Crystal, System, Method, Remark, E_seg relative to the most stable site in bulk Ru (negative if bound) [eV]
interstitial C at the asymmetric 53° grain boundary (12 -10 -2 3)/(-4 -6 10 13) in hcp Ru, "site ranked 64 of 123 from the most stable by a learned potential, 0.77 solute atoms per nm²", DFT (PBEsol), not checked against measurements, -0.35